Simulation summary

Crystal	Symmetry	Case	Theory	Remark	Ionisation energy [eV]	experiment
β-GaTe	-	two-dimensional structure, 1-layer	PBE+D3(BJ)	-	5.3	GaTe (C2/m): ionisation energy 4.95 eV
(112̄0) hexagonal PbS surface	No. 186	film 6.2 angstroms in thickness	r2SCAN	-	5.2	PbS (Fm-3m): ionisation energy 5 eV (photoemission threshold)
(112̄0) trigonal SnSi₂Ge₃ surface	No. 156	H-passivated thin film, t = 6.1 Å	PBEsol	-	4.7	-
GeSiN2O	P21	(001) surface, 4.8 Å film	PBEsol	-	6.6	-
CsLuS2	P63/mmc	(11-20) surface, 5.9 Å film	PBEsol+D3	-	3.5	-
(100) orthorhombic SrBiO₂I surface	No. 63	film 8.8 angstroms in thickness	r2SCAN+D3(BJ)	-	5.7	-
(110) orthorhombic TiSnS₄ surface	No. 74	film 7.6 angstroms in thickness	PBEsol	-	6.2	-
γ-In2S3	P-3m1	sheet, 3 layers	vdW-DF-cx	-	6.7	-
(110) orthorhombic HfPtS₂Se₂ surface	No. 44	film 10.6 angstroms in thickness	PBE	-	5.6	-
InS	P63/mmc	sheet, 4 layers	HSE06@PBE	-	6.4	-
CdO	-	thin (110)-oriented layer, approximately 14 Å thick	HSE06@PBE	-	6.8	-
(112̄0) rhombohedral LaAlO₃ surface	-	film 5.4 angstroms in thickness	PBEsol	-	5.9	-
(110) tetragonal HfSnO₄ surface	No. 109	film 7.2 angstroms in thickness	PBEsol	-	7.8	-
(100) orthorhombic HfTiO₄ surface	No. 31	film 3.9 angstroms in thickness	PBEsol+U	-	7.5	-
monoclinic Bi₂InSbTe₆	No. 6	two-dimensional structure, 1-layer	r2SCAN+rVV10	doubtful	5.3	-
trigonal Hf₂SSe₃	No. 164	two-dimensional structure, 1-layer	r2SCAN+D3(BJ)	-	6.0	-